Computed values

| Crystal | System | Theory | Remark | Net Bader charge of the adsorbed molecule [e] |
|---|---|---|---|---|
| bare (111) face of copper | HfCl4 adsorbed on a full inhibitor layer of butyltrihydroxysilane (bound by Si(nBu)(OH)3 → SiC4H11O3* + ½ H2; 5.4 per nm²), less one molecule per cell,, 1.48 nm² periodic slab model | r²SCAN+rVV10 | it binds more strongly between the inhibitors; the adsorbed precursor has a lower state, perhaps behind a barrier; the reference layer relaxed to a lower form | 0.01 |
| OH-terminated amorphous SiO2 (4.1 OH nm⁻²) | (cyclopentadienyl)tris(dimethylamido)hafnium adsorbed on a full inhibitor layer of CF3COOH (bound by CF3COOH + OH* → C2O2F3* + H2O; 3.4 per nm²), 1.45 nm² periodic slab model | r²SCAN+rVV10 | one patch of a glass that a learned potential made; the adsorbed precursor has a lower state, perhaps behind a barrier; the slab has a lower form | 0.06 |